Crystal; Symmetry; System; Theory; Remark; Result
monoclinic ZrO2(-111) hydroxylated to 4.5 bridged OH groups/nm²; -; "surface O atom (bonded to 2 Zr, and to Zr of the adsorbate; 0.4 Å below the adsorbate-free surface's top heavy atom) beside the adsorbed product of the step (O)2Zr(NMe2)2* + H2O → (O)2Zr(NMe2)(OH)* + HNMe2 (earlier: Zr(NMe2)4 binds at O-H and loses NMe2 as HNMe2, then the grafted group loses NMe2 as HNMe2 to another O-H), coverage = 0.75/nm2"; r²SCAN on r²SCAN+rVV10 geometries; the product may have lower forms; "Bader effective charge of oxygen in the ground state -1.30 e; Bader charge on core-ionised O, counting the hole's positive charge -0.80 e"
AlTi2C; P63/mmc; O_i migration, at the highest saddle for diffusion in three dimensions, O next to 1 Al and 3 Ti, host C displaced off the lattice sites; r2SCAN; -; "Bader charge on O -1.54 e; V_Bader(O) 11.6 Å^3"
ZrHfO4; Pc; pair made of hydrogen in an interstitial position and aluminum substituting for zirconium, 0 charge state, polar o-phase, Hf and Zr ordered on alternate (001) planes; r2SCAN; -; "atoms-in-molecules (AIM) charge of one oxygen atom 2.9 Å from the defect's center -1.41 e; average net Bader charge of 2 oxygen atoms at a distance of 3.0 Å from the defect centre -1.32 e; atoms-in-molecules (AIM) charge of one zirconium atom 3.2 Å from the defect's center 2.66 e; atoms-in-molecules (AIM) charge of one hafnium atom 3.3 Å from the defect's center 2.66 e; atoms-in-molecules (AIM) charge of one zirconium atom 3.4 Å from the defect's center 2.67 e; atoms-in-molecules (AIM) charge of one hafnium atom 3.4 Å from the defect's center 2.63 e"
m-HfO2; -; fluorine in an interstitial position, q = -1; r2SCAN; -; "atoms-in-molecules (AIM) charge of one oxygen atom 4.2 Å from the defect's center -1.35 e; atoms-in-molecules (AIM) charge of one hafnium atom 4.4 Å from the defect's center 2.64 e; atoms-in-molecules (AIM) charge of one oxygen atom 4.6 Å from the defect's center -1.27 e"
amorphous Al2O3 surface at a coverage of 7.2 OH per nm²; -; O atom (bonded to C, and to Al of the surface) of intact adsorbed RuCpEt(CO)2, coverage = 0.90/nm2; r²SCAN on r²SCAN+rVV10 geometries; "one small patch, and a learned potential made the glass; the surface is metastable, as it has a lower form"; "Bader effective charge of oxygen in the ground state -1.25 e; Bader charge on core-ionised O, counting the hole's positive charge -0.75 e; extra electrons in the adsorbate's Bader volumes with the core hole relative to the ground state (overestimate of charge transfer) 0.07"
α-quartz SiO2; -; pair made of a vacancy on the silicon sublattice and phosphorus substituting for silicon, q = -3; r2SCAN; -; "Bader charge on a single O atom at 4.7 Å from the defect centre, the higher of 2 distinct values there -1.55 e; atoms-in-molecules (AIM) charge of one oxygen atom 4.9 Å from the defect's center -1.59 e; atoms-in-molecules (AIM) charge of one oxygen atom 5.0 Å from the defect's center -1.59 e; atoms-in-molecules (AIM) charge of one oxygen atom 5.4 Å from the defect's center -1.59 e; atoms-in-molecules (AIM) charge of one silicon atom 5.9 Å from the defect's center 3.18 e; atoms-in-molecules (AIM) charge of one oxygen atom 6.0 Å from the defect's center -1.60 e"
ZnGaInO4; P2/m; pair made of a vacancy on the zinc sublattice and antisite gallium on the zinc sublattice, Ga and Zn ordered in rows, charge -1, atom: O with 3 In at 2.09 to 2.10 Å, 2.0 Å from the defect; r2SCAN; -; "ground-state partial charge on oxygen from Bader analysis -1.22 e; Δq_Bader(O) relative to the pristine bulk 0.06 e"
clean TiN(100); -; "O atom (bonded to C, and to Ti of the surface; accepting an H bond from O) of intact adsorbed acetylacetone (enol), coverage = 0.86/nm2"; r²SCAN on r²SCAN+rVV10 geometries; -; "Bader effective charge of oxygen in the ground state -1.23 e; Bader charge on core-ionised O, counting the hole's positive charge -0.75 e; extra electrons in the adsorbate's Bader volumes with the core hole relative to the ground state (overestimate of charge transfer) 0.50"
β-Ga2O3; C2/m; Sn on Ga's site, charge +1, on the Ga site with 6 O at 1.94 to 2.07 Å; r2SCAN; -; "average net Bader charge of 3 oxygen atoms at a distance of 2.0 Å from the defect centre -1.29 e; average net Bader charge of 3 oxygen atoms at a distance of 2.1 Å from the defect centre -1.31 e; average net Bader charge of 2 gallium atoms at a distance of 3.1 Å from the defect centre 2.00 e; average net Bader charge of 2 gallium atoms at a distance of 3.2 Å from the defect centre 2.00 e; average net Bader charge of 4 gallium atoms at a distance of 3.4 Å from the defect centre 1.92 e; atoms-in-molecules (AIM) charge of one oxygen atom 3.4 Å from the defect's center -1.30 e"
A-La2O3; -; pair made of a vacancy on the oxygen sublattice and a vacancy on the lanthanum sublattice, charge state -1, at the O site coordinated by 4 La at 2.37–2.45 Å; r2SCAN; -; "atoms-in-molecules (AIM) charge of one oxygen atom 3.5 Å from the defect's center -1.44 e; atoms-in-molecules (AIM) charge of one oxygen atom 4.1 Å from the defect's center -1.37 e; atoms-in-molecules (AIM) charge of one oxygen atom 4.2 Å from the defect's center -1.41 e; average net Bader charge of 2 lanthanum atoms at a distance of 4.4 Å from the defect centre 2.10 e; average net Bader charge of 2 lanthanum atoms at a distance of 5.3 Å from the defect centre 2.08 e"
cubic In2O3; -; pair made of an oxygen self-interstitial and gallium substituting for indium, charge state 0, at the In site coordinated by 6 O at 2.13–2.23 Å; r2SCAN; -; "atoms-in-molecules (AIM) charge of one oxygen atom 1.0 Å from the defect's center -0.69 e; O Bader charge averaged over 2 atoms of the type with the lower signed value among 2 types 2.1 Å from the defect center -1.29 e; Bader charge on a single O atom at 2.1 Å from the defect centre, the higher of 2 distinct values there -0.74 e; atoms-in-molecules (AIM) charge of one oxygen atom 2.3 Å from the defect's center -1.28 e; atoms-in-molecules (AIM) charge of one oxygen atom 2.4 Å from the defect's center -1.29 e; atoms-in-molecules (AIM) charge of one oxygen atom 2.9 Å from the defect's center -1.29 e"
rutile SnO2; -; pair made of antimony substituting for tin and indium substituting for tin, charge 0, atom: O with 1 Sb at 1.96 Å, 1 Sn at 2.06 Å and 1 In at 2.19 Å, 2.0 Å from the defect; r2SCAN; -; "ground-state partial charge on oxygen from Bader analysis -1.28 e; Δq_Bader(O) relative to the pristine bulk 0.01 e"
alpha-quartz GeO2; -; vacancy on the oxygen sublattice, charge 0, atom: O with 2 Ge at 1.75 to 1.77 Å, 2.9 Å from the defect; r2SCAN; the vacancy's electrons may be shared out unevenly; "ground-state partial charge on oxygen from Bader analysis -1.26 e; Δq_Bader(O) relative to the pristine bulk 0.00 e"
wurtzite ZnO; -; pair made of a vacancy on the oxygen sublattice and fluorine substituting for oxygen, q = +1; r2SCAN; -; "atoms-in-molecules (AIM) charge of one oxygen atom 4.0 Å from the defect's center -1.27 e; average net Bader charge of 2 oxygen atoms at a distance of 4.2 Å from the defect centre -1.27 e; atoms-in-molecules (AIM) charge of one oxygen atom 4.6 Å from the defect's center -1.26 e"
clean Ru(0001); -; "O atom (bonded to S, and to Ru of the surface; one of 2 alike) of intact adsorbed MeSO3H, coverage = 0.99/nm2"; r²SCAN on r²SCAN+rVV10 geometries; at best metastable, as a reacted form is lower; "Bader effective charge of oxygen in the ground state -1.31 e; Bader charge on core-ionised O, counting the hole's positive charge -0.79 e; extra electrons in the adsorbate's Bader volumes with the core hole relative to the ground state (overestimate of charge transfer) 0.43"
orthorhombic Hf0.5Zr0.5O2 slab between the (111) surfaces of two TiN electrodes, with a further 5.6 O atoms per square nanometre; -; "O atom (bonded to 3 Zr at 2.13 to 2.41 Å and 2 Hf at 2.28 to 2.31 Å; 5.2 Å into the orthorhombic Hf0.5Zr0.5O2 from the electrode's outer plane that the polarization points towards) in a stack"; r2SCAN; "one small model of the interface; the oxide has a head-to-head domain wall"; Bader atomic charge QB(O) in the electronic ground state -1.30 e